Calculations on the As-As pair (As(B)–As(B)) in c-boron arsenide (in its lowest form at each charge) with DD-r2SCAN (remark: the spin is unsure; the pair may not be bound; not checked against measurements) yield a (+2/+1) charge transition level above the VBM of 0.68 eV, a pressure coefficient of the energy separation from the VBM up to the (+2/+1) level of -8 meV/GPa and a d[EC − ε(+2/+1)]/dP of 1 meV/GPa.
With r2SCAN+rVV10//rev-vdW-DF2, we obtain for the reaction Al(CH3)3* → Al(CH3)2* + CH3* on Al-terminated γ-TiAl(110) precovered with 17.5 Al per nm² (1.37 nm² cell) (remark: the same calculation in rev-vdW-DF2 missed its lab check on clean surfaces' barriers; an adsorbed state may be short-lived; the slab's lower magnetic state isn't used) an activation energy from the adsorbed reactant of 0.11 eV and a reverse reaction barrier with respect to separately adsorbed products of 0.08 eV.
With ωB97X-V, we obtain for the MoF5 + SiH(CH3)3 → MoHF4 + SiF(CH3)3 ligand-exchange transition state in the gas phase (doublet path) a Mo-F distance (breaking bond) of 2.00 Å, a Mo-F Mayer bond order (breaking bond) of 0.48, a Si-H distance (breaking bond) of 1.77 Å, a Si-H Mayer bond order (breaking bond) of 0.31, a length of the forming Mo–H bond of 1.76 Å and a Mayer bond order between the bond-forming Mo and H atoms of 0.62.
With r2SCAN ΔSCF, we obtain for the Si-Zn pair (Si(Al)–Zn(Al)) in alpha-alumina [R-3c, #167] (charge 0, atom: Si with 6 O at 1.82 Å, part of the defect) (remark: such values missed their lab check; the frozen core may make Si's shifts 10 to 20% too large) a ΔEB(Si 2p) relative to Si_Al (q = +1) of -0.62 eV, a Si 2p initial-state CLS vs. Si_Al (q = +1) of -0.62 eV and a final-state relaxation contribution to the Si 2p BE shift (reference: Si on the Al sublattice at charge +1) of 0.00 eV.
With HSE06, we obtain for Ni substituting for Ge (Ni(Ge)) in rutile germanium dioxide [P42/mnm, #136] (charge -2, spin 1, about D2h symmetry, nucleus: Ni with 6 O at 1.99 to 2.01 Å, part of the defect and with the most spin) a local spin population from Voronoi analysis of 1.735 electrons, a s-orbital spin population in the atom's PAW sphere of 0.003 electrons, a spin-up minus spin-down p occupation in the atom's PAW sphere of 0.001 electrons and a Nd↑ − Nd↓ in the atom's PAW sphere of 1.724 electrons.
Calculations on the reaction TiCl4 → TiCl3* + Cl* (dissociative adsorption) on clean rhenium (0001) surface (1.05 nm² cell) with r2SCAN+rVV10 (remark: other bonds change too; the saddle covers only a later part of the step) yield a Bader charge of the reacting Re atom at the transition state of -0.24 e, a Bader charge of the reacting Ti atom at the transition state of 1.48 e and a Bader charge of the reacting Cl atom at the transition state of -0.56 e.
With rev-vdW-DF2, we obtain for the reaction Al(C2H5)Cl2* → Al(C2H5)Cl* + Cl* on Al/Cu-terminated η2-CuAl(001) (axes b < c < a) (remark: this method missed its lab check) an activation energy from the adsorbed reactant of 0.52 eV and an energy of the activated complex relative to the reactant in the gas phase of -1.62 eV.
Calculations on a surface Si atom (bonded to 3 N, and to O of the adsorbate; 0.2 Å below the adsorbate-free surface's top heavy atom) beside intact adsorbed HCOOH on clean (0001) surface of β-Si3N4 (coverage 0.67 per nm²) with r2SCAN on r2SCAN+rVV10 geometries (remark: the surface is metastable, as it has a lower form; at best metastable, as a reacted form is lower) yield a ground-state Bader charge of Si of 3.10 e and a Bader charge of Si with the core hole (hole charge included) of 3.10 e.
With rev-vdW-DF2, we obtain for AlH adsorbed on Al/Ru-terminated RuAl(110) a minimum adsorbate–surface Al–Ru distance of 2.38 Å, a shortest Al_ads–Al_surf distance of 2.85 Å, a minimum adsorbate–surface H–Ru distance of 1.70 Å and an Al-H bond length of the adsorbed species of 1.92 Å.
Calculations on the reaction Ni(tmeda)Cl2* → NiCl2* + tmeda* on Ni/Si-terminated NiSi(111) precovered with 7.8 Ni per nm² (1.54 nm² cell, tmeda: tetramethylethylenediamine) with harmonic transition-state theory on r2SCAN+rVV10//rev-vdW-DF2 (remark: the same calculation in rev-vdW-DF2 missed its lab check on clean surfaces' barriers; the path may rise further; only an estimate, as no saddle converged; may be too fast, as any rise to the separated fragments isn't counted; may be bound too weakly, as this method favours another spin) yield a log10 of the reaction probability per incident gas molecule at 300 °C of 0.0.
With r2SCAN+rVV10 + harmonic transition-state theory on rescaled r2SCAN geometries and vibrations, we obtain for interstitial Br (Br(i)) diffusion in trigonal Al3Ni2 [P-3m1, #164] (at rest Br takes a site of Ni and pushes that atom out, in the slowest direction, along [001]) (remark: not checked against measurements; the lowest interstitial has a host atom off its site, which may take a high barrier to reach; one saddle of the network is mostly a move of host atoms, with an assumed prefactor; most of the impurity would be trapped at vacancies, so a measured diffusivity would be lower; reaching this path from the most stable site may cost more) a log₁₀ D (D in m²/s) at 100 °C of -44.2, a log₁₀ D (D in m²/s) at 400 °C of -27.1, a log₁₀ D (D in m²/s) at 800 °C of -19.2, an apparent activation energy of the diffusion coefficient at 400 °C of 2.84 eV and a log₁₀[D₀/(m² s⁻¹)] at 400 °C of -5.9.
Calculations on (V_O + Cl) near the interface of GaN(0001) with overlying Al2SiO5 (0.8 Å into the amorphous Al2SiO5 from interface 1, the Ga face, (0001), of GaN against Al2SiO5) with HSE06 (remark: one site in one model; not checked against measurements) yield a binding energy of Cl relative to a free Cl atom (positive if bound), charge state +1 before and after binding of 3.50 eV and a Cl binding energy Eb (free-atom reference, positive if bound, EF at the GaN CBM) of 3.02 eV.
Calculations on an O atom (bonded to 1 In and 2 Ga at 1.85 to 2.17 Å) in non-crystalline In–Ga–Zn oxide with [In]:[Ga]:[Zn] = 3:2:1 (defect-free, quenched sample 7) with LAK on r2SCAN geometries (remark: such values missed their lab check; a learned potential made the glass) yield a NQCC C_Q for ¹⁷O of 5.03 MHz.
Calculations on (Sr, Hf) co-substituted perovskite CaTiO3 (1 Sr on Ca sites and 1 Hf on Ti sites per 8 formula units) (one quasi-random cell, stress-free, space group P1, pseudocubic axes a ≤ b ≤ c) with LDA (remark: not checked against measurements) yield an a of 3.793 Å, a lattice parameter b of 3.805 Å, a c-axis length of 3.810 Å and a unit-cell volume per formula unit (V/Z) of 54.98 Å³.
With r2SCAN, we obtain for a Ga interstitial (Ga(i)) in gallium phosphide (net spin 0 μB at charge +1 and 1 μB at charge 0) (remark: one charge is never the lowest (negative U); one vibration describes it poorly; such values missed their lab check) a Huang–Rhys factor S for relaxation in charge state +1 from the geometry of charge state 0 of 53, a ħΩ (charge +1, +1/0 configuration coordinate) of 18 meV, a ħΩ (charge 0, +1/0 configuration coordinate) of 11 meV and a luminescence band width at 0 K for capture of a hole by the defect with charge 0 of 0.12 eV.
Calculations on Cl-doped wurtzite CdS (P6₃mc) with Cl on 2.78% of the S sites (5.5×10²⁰ cm⁻³) (periodic array of neutral dopants, at the undoped r2SCAN+rVV10 lattice, no spin-orbit coupling) with r2SCAN (remark: the same calculation in HSE06 missed its lab check) yield a calculated doped-minus-undoped band gap difference using the host-like band edges of -0.034 eV.